Computed values

Sr4Fe3O10 [I4/mmm, #139] / r2SCAN / ρ_calc: 5.53 g/cm³ / energy above the convex hull of competing phases: -3 meV/atom / cohesive energy: 5.30 eV per atom / DOS at EF: 0.11 per eV per atom
Co3GaSn5 [C2/m, #12] / r2SCAN / ρ_calc: 7.53 g/cm³ / energy above the convex hull of competing phases: 123 meV/atom / cohesive energy: 3.62 eV per atom / DOS at EF: 0.23 per eV per atom
PbCrO(BO3) [Pnma, #62] / r²SCAN+U / ρ_calc: 6.49 g/cm³ / energy above the convex hull of competing phases: -28 meV/atom
LuMn2Si2 [I4/mmm, #139] / r2SCAN / ρ_calc: 7.46 g/cm³ / energy above the convex hull of competing phases: -49 meV/atom / cohesive energy: 4.64 eV per atom / DOS at EF: 0.37 per eV per atom
GdNi3Al9 [R32, #155] / r2SCAN / ρ_calc: 4.61 g/cm³ / energy above the convex hull of competing phases: -17 meV/atom / cohesive energy: 4.41 eV per atom / DOS at EF: 0.18 per eV per atom
Sm2MgRh2 [Immm, #71] / r2SCAN / ρ_calc: 8.16 g/cm³ / energy above the convex hull of competing phases: -4 meV/atom / DOS at EF: 0.56 per eV per atom
Rb3Au3Sb2 [R-3m, #166] / r²SCAN+rVV10 / ρ_calc: 7.02 g/cm³ / energy above the convex hull of competing phases: -35 meV/atom / cohesive energy: 2.95 eV per atom
NaSrBr3 [R-3, #148] / r²SCAN+rVV10 / ρ_calc: 3.50 g/cm³ / energy above the convex hull of competing phases: 45 meV/atom / cohesive energy: 3.63 eV per atom
β-potassium ditelluride / r²SCAN+rVV10 / ρ_calc: 3.41 g/cm³ / energy above the convex hull of competing phases: 17 meV/atom / cohesive energy: 2.71 eV per atom
Fe5CoGa2 [R3m, #160] / r2SCAN / ρ_calc: 8.29 g/cm³ / energy above the convex hull of competing phases: 61 meV/atom / cohesive energy: 4.31 eV per atom / DOS at EF: 0.67 per eV per atom
Li6MoN4 [P42/nmc, #137] / r²SCAN+rVV10 / ρ_calc: 3.02 g/cm³ / energy above the convex hull of competing phases: -226 meV/atom / cohesive energy: 4.06 eV per atom
AlV3O9 [C2/c] / r²SCAN+U / ρ_calc: 2.84 g/cm³ / energy above the convex hull of competing phases: 8 meV/atom
Ag2MoTe4O12 [C2/c, #15] / r2SCAN / ρ_calc: 5.96 g/cm³ / energy above the convex hull of competing phases: -5 meV/atom / cohesive energy: 4.03 eV per atom
MgCl6 [P-1, #2] / r2SCAN / ρ_calc: 2.18 g/cm³ / energy above the convex hull of competing phases: 56 meV/atom / cohesive energy: 2.29 eV per atom
ThMnSi2 [Cmcm, #63] / r2SCAN / ρ_calc: 7.72 g/cm³ / energy above the convex hull of competing phases: 5 meV/atom / cohesive energy: 5.25 eV per atom / DOS at EF: 0.60 per eV per atom
Rb3Ag3Sb2 [R-3m, #166] / r²SCAN+rVV10 / ρ_calc: 5.21 g/cm³ / energy above the convex hull of competing phases: -16 meV/atom / cohesive energy: 2.59 eV per atom
CuAlTeSe [I212121, #24] / r²SCAN+rVV10 / ρ_calc: 5.11 g/cm³ / energy above the convex hull of competing phases: 26 meV/atom / cohesive energy: 3.81 eV per atom
RbV4O8 [C2/m] / r²SCAN+U / ρ_calc: 4.68 g/cm³ / energy above the convex hull of competing phases: 8 meV/atom
Ca2P2O7·2H2O [P-1, #2] / r²SCAN+rVV10 / ρ_calc: 2.63 g/cm³ / energy above the convex hull of competing phases: 10 meV/atom / cohesive energy: 5.09 eV per atom [lab value: density = 2.51 g/cm³ (triclinic)]
Li4Ni3Co(PO4)4 [Pm, #6] / r²SCAN+U / ρ_calc: 3.85 g/cm³ / energy above the convex hull of competing phases: 1 meV/atom
CaF2-type PtGa2 / r2SCAN / ρ_calc: 10.62 g/cm³ / energy above the convex hull of competing phases: -44 meV/atom / cohesive energy: 4.41 eV per atom / DOS at EF: 0.36 per eV per atom
Na2CdCl4 [Pbam, #55] / r²SCAN+rVV10 / ρ_calc: 3.10 g/cm³ / energy above the convex hull of competing phases: 3 meV/atom / cohesive energy: 3.10 eV per atom
K3NaFe2O8 [P-3m1] / r²SCAN+U / ρ_calc: 2.92 g/cm³ / energy above the convex hull of competing phases: 89 meV/atom
Zr3SiO8 [I-42m] / r2SCAN / ρ_calc: 5.53 g/cm³ / energy above the convex hull of competing phases: 47 meV/atom / cohesive energy: 7.24 eV per atom